Calculated properties

Crystal & Symmetry & Functional & Volume [Å³/atom] \\
\hline
Tl2Sb2TeSe2S & P-1 & vdW-DF-cx & 29 \\
AcCoNi₂ & R3̄m & r2SCAN & 19 \\